Computed values

* LaNiZnSi [Cmmm], (100) surface, 10.4 Å film: r²SCAN (remark: doubtful: it includes the strain energy of another functional's geometry) surface energy γ 1.20 J m⁻²
* trigonal SeSn₃Te₂(112̄0) [#164], 6.7 Å thick film: PBEsol (remark: doubtful: it includes the strain energy of another functional's geometry) surface energy γ 0.58 J m⁻²